Simulation summary

Task: estimate the CCSD(T)//ωB97X-D3(BJ) result for the gas-phase dissociation BMe3(AsH3) → BMe3 + AsH3 (remark: not checked against measurements).
Answer: bond cleavage energy at 0 K 0.05 eV

Q: What does r²SCAN give for polar o-ZrO2 co-doped on the cation sublattice with In (12.5%) and Ta (12.5%) (fully relaxed, one Zr24In4Ta4O64 SQS, uniform shift-across (SA) switching path through Pbcm, O passing through the cation planes) (remark: not checked against measurements)?
A: The energy barrier for polarization reversal is 138.6 meV per formula unit, the energy difference between the reversed and initial states at fixed dopant positions is 1.9 meV per formula unit and the c-axis spontaneous polarization, half the polarization change on switching is 69.8 μC/cm².